DFT results

| formula | system | theory | remark | orders of magnitude by which uptake on Ir(111) is faster than on SiO2 at 250 °C | orders of magnitude by which uptake on Ir(111) is faster than on SiO2 at 400 °C | orders of magnitude by which uptake on Ir(111) is faster than on SiO2 at 550 °C |
|---|---|---|---|---|---|---|
| clean Ir(111) vs. amorphous SiO2 with 4.1 OH/nm² | initial uptake of MoCl5 with no inhibitor, precursor gas at 10 Pa | transition-state theory on optB88-vdW//r2SCAN+rVV10 (no better than guessing on published processes) | r2SCAN+rVV10 missed its lab check on sticking probabilities; first steps on ideal surfaces, not a film's selectivity; one patch of a glass that a learned potential made; the slab has a lower form; this approach missed its lab check on selectivity; uptake on Ir(111) may be too high; uptake on SiO2 may be too low | 0.0 | 0.4 | 1.0 |